First-principles data

When V5NiPt4 (space group P4/mmm) is calculated with r2SCAN meta-GGA, the average Bader volume of V is 10.0 Å³, the average Bader volume of Ni is 14.3 Å³ and the average Bader volume of Pt is 18.4 Å³.

When Sc4MoRu5 (space group P4/mmm, No. 123) is calculated with r2SCAN meta-GGA, the average Bader volume of Sc is 9.9 Å³, the average Bader volume of Mo is 14.0 Å³ and the average Bader volume of Ru is 21.2 Å³.

When La4Ni2Pd (space group Cc, No. 9) is calculated with r2SCAN meta-GGA, the average Bader volume of La is 25.2 Å³, the average Bader volume of Ni is 24.6 Å³ and the average Bader volume of Pd is 29.3 Å³.

When Pb7Bi4Se13 (space group C2/m, No. 12) is calculated with r2SCAN+rVV10, the average Bader volume of Pb is 26.0 Å³, the average Bader volume of Bi is 24.1 Å³ and the average Bader volume of Se is 32.3 Å³.

When Rb4AmO4 (space group C2/m, No. 12) is calculated with r2SCAN meta-GGA, the average Bader volume of Rb is 27.8 Å³, the average Bader volume of Am is 17.0 Å³ and the average Bader volume of O is 16.5 Å³.

When PdAuTe4 (space group P2/m) is calculated with r2SCAN+rVV10, the average Bader volume of Pd is 18.4 Å³, the average Bader volume of Au is 23.2 Å³ and the average Bader volume of Te is 28.3 Å³.

When NbI3BrCl (space group P-1) is calculated with r2SCAN+rVV10, the average Bader volume of Nb is 13.3 Å³, the average Bader volume of I is 43.4 Å³, the average Bader volume of Br is 34.2 Å³ and the average Bader volume of Cl is 30.9 Å³.

When Y6Ni2Te (space group Immm, No. 71) is calculated with r2SCAN meta-GGA, the average Bader volume of Y is 22.6 Å³, the average Bader volume of Ni is 28.4 Å³ and the average Bader volume of Te is 43.3 Å³.

We ran r2SCAN meta-GGA on EuCu2Ga3 (space group P6/mmm, No. 191) and found that its average Bader volume of Eu is 19.3 Å³, its average Bader volume of Cu is 14.7 Å³ and its average Bader volume of Ga is 17.6 Å³.

When Na2ThGeS4 (space group P2/m, No. 10) is calculated with r2SCAN meta-GGA, the average Bader volume of Na is 9.5 Å³, the average Bader volume of Th is 20.8 Å³, the average Bader volume of Ge is 17.7 Å³ and the average Bader volume of S is 32.3 Å³.

When La3Sc2S7 (space group C2/m, No. 12) is calculated with r2SCAN meta-GGA, the average Bader volume of La is 20.8 Å³, the average Bader volume of Sc is 10.8 Å³ and the average Bader volume of S is 28.3 Å³.

When CaTiSe3 (space group P63/mmc) is calculated with r2SCAN+rVV10, the average Bader volume of Ca is 16.3 Å³, the average Bader volume of Ti is 9.3 Å³ and the average Bader volume of Se is 31.0 Å³.

When MgCoSi2 (space group Cmcm) is calculated with r2SCAN meta-GGA, the average Bader volume of Mg is 5.5 Å³, the average Bader volume of Co is 15.6 Å³ and the average Bader volume of Si is 16.6 Å³.

When Cr5S4 (space group I4/m, No. 87) is calculated with r2SCAN meta-GGA, the average Bader volume of Cr is 11.3 Å³ and the average Bader volume of S is 22.9 Å³.

When Ag4Au7Ga (space group P-1, No. 2) is calculated with r2SCAN meta-GGA, the average Bader volume of Ag is 17.1 Å³, the average Bader volume of Au is 19.7 Å³ and the average Bader volume of Ga is 15.7 Å³.

We ran r2SCAN+rVV10 on 1T-HfS2 (space group P-3m1, No. 164) and found that its average Bader volume of Hf is 12.0 Å³ and its average Bader volume of S is 27.6 Å³.

When TiVFe (space group Cmcm, No. 63) is calculated with r2SCAN meta-GGA, the average Bader volume of Ti is 10.6 Å³, the average Bader volume of V is 13.5 Å³ and the average Bader volume of Fe is 16.0 Å³.

We ran r2SCAN+rVV10 on LaMgSnBi (space group Pmmm, No. 47) and found that its average Bader volume of La is 24.1 Å³, its average Bader volume of Mg is 11.0 Å³, its average Bader volume of Sn is 37.2 Å³ and its average Bader volume of Bi is 39.3 Å³.

When Ca2Ni6P5 (space group I4/mmm, No. 139) is calculated with r2SCAN meta-GGA, the average Bader volume of Ca is 11.7 Å³, the average Bader volume of Ni is 11.6 Å³ and the average Bader volume of P is 16.5 Å³.

We ran r2SCAN+rVV10 on BaBi3 (space group C2/m, No. 12) and found that its average Bader volume of Ba is 29.7 Å³ and its average Bader volume of Bi is 39.7 Å³.

We ran r2SCAN meta-GGA on Y3CuZn2 (space group Cmmm, No. 65) and found that its average Bader volume of Y is 17.3 Å³, its average Bader volume of Cu is 26.4 Å³ and its average Bader volume of Zn is 26.8 Å³.

We ran r2SCAN meta-GGA on Sc3Ru4In (space group R-3m, No. 166) and found that its average Bader volume of Sc is 9.9 Å³, its average Bader volume of Ru is 21.2 Å³ and its average Bader volume of In is 16.0 Å³.

We ran r2SCAN+rVV10 on RbK2Au3Sb2 (space group R-3m, No. 166) and found that its average Bader volume of Rb is 30.2 Å³, its average Bader volume of K is 21.2 Å³, its average Bader volume of Au is 29.1 Å³ and its average Bader volume of Sb is 40.5 Å³.

When Zr5PdZn4 (space group P4/mmm, No. 123) is calculated with r2SCAN meta-GGA, the average Bader volume of Zr is 16.4 Å³, the average Bader volume of Pd is 22.7 Å³ and the average Bader volume of Zn is 19.8 Å³.

We ran r2SCAN meta-GGA on Ag5Zn2Ga12 (space group C2/m, No. 12) and found that its average Bader volume of Ag is 20.4 Å³, its average Bader volume of Zn is 17.1 Å³ and its average Bader volume of Ga is 18.0 Å³.

When La4PdIn12 (space group Im-3m, No. 229) is calculated with r2SCAN meta-GGA, the average Bader volume of La is 24.3 Å³, the average Bader volume of Pd is 22.8 Å³ and the average Bader volume of In is 26.8 Å³.

When GeSi2Se6 (space group C2/c, No. 15) is calculated with r2SCAN+rVV10, the average Bader volume of Ge is 15.9 Å³, the average Bader volume of Si is 8.7 Å³ and the average Bader volume of Se is 33.4 Å³.

When TlAgMn2Br8 (space group P-3) is calculated with r2SCAN+U+rVV10, the average Bader volume of Tl is 34.1 Å³, the average Bader volume of Ag is 16.6 Å³, the average Bader volume of Mn is 14.3 Å³ and the average Bader volume of Br is 34.3 Å³.

When Zn5Ga2Al12 (space group Immm) is calculated with r2SCAN meta-GGA, the average Bader volume of Zn is 16.8 Å³, the average Bader volume of Ga is 22.2 Å³ and the average Bader volume of Al is 15.0 Å³.

We ran r2SCAN meta-GGA on Ti2Pd2GaBi (space group I-42d, No. 122) and found that its average Bader volume of Ti is 11.8 Å³, its average Bader volume of Pd is 23.0 Å³, its average Bader volume of Ga is 18.2 Å³ and its average Bader volume of Bi is 27.6 Å³.

We ran r2SCAN meta-GGA on LaCrOS2 (space group Pnma, No. 62) and found that its average Bader volume of La is 19.1 Å³, its average Bader volume of Cr is 9.4 Å³, its average Bader volume of O is 11.9 Å³ and its average Bader volume of S is 24.0 Å³.

We ran r2SCAN+rVV10 on KBi2Cl8 (space group Cmmm) and found that its average Bader volume of K is 23.6 Å³, its average Bader volume of Bi is 19.0 Å³ and its average Bader volume of Cl is 29.4 Å³.